DFT results

## oxygen interstitial (O_i) in amorphous In2O3, site whose q = 0 relaxed structure is a peroxide, In–O distances 2.21 and 2.42 Å to one O and 2.25, 2.32 and 2.56 Å to its partner
HSE06 (relaxed in HSE06) results
remark: a learned potential made the glass; not checked against measurements, and a related check on crystals missed; one site in one model
U_eff: -0.33 eV

## interstitial O atom in the vicinity of the a-Al2O3/a-InGaZnO4 interface, d = 4.4 Å from interface 1 into a-InGaZnO4, bonding: 2 O (q = +2), 2 Ga + 1 Zn (q = -2)
HSE06 hybrid DFT results
remark: one site in one model; includes a wider rearrangement of the stack; the defect moves or rebonds away from this site; its depth differs with its charge; this method missed its lab check
effective electron correlation energy, U_eff, of the defect in charge state +1: -0.28 eV